DFT results

formula & symmetry & functional & result \\
\hline
tetragonal AgZnPO$_{4}$ & I-4, tetragonal & r²SCAN & electron density of states mass 0.44 m_e; effective density of conduction states at 300 K 7.4e+18 per cm³; hole mass 5.4 m_e; hole density of states mass 17 m_e; effective density of valence states at 300 K 1.7e+21 per cm³; distance to the next valence band 0.33 eV \\
triclinic Mn(PO$_{4}$)(OH) & P-1, triclinic & r2SCAN+U & effective density of valence states at 300 K 1.4e+20 per cm³; distance to the next valence band of its spin 0.20 eV; distance to the valence top of the other spin 0.06 eV \\